[HSE] HfO2 in Pca21, Al on Hf's site next to F on O's site, charge -1, spin 1/2, on the O site with 3 Hf at a mean 2.10 Å, about C1 symmetry, nucleus: Hf with 7 O at 2.06 to 2.27 Å, 3.46 Å from the atom with the most spin (remark: hardly checked against measurements for such a metal; this charge is never the stable one; the electron may be partly the host's own; the orbital term is left out, and may be large; the isotropic part lacks core polarization): principal component of A(¹⁷⁷Hf) with the smallest absolute value = -5.80 MHz, ¹⁷⁷Hf HFC principal value Aii (second largest in magnitude) = -10.7 MHz, largest-magnitude principal value of the ¹⁷⁷Hf hyperfine tensor = -11.5 MHz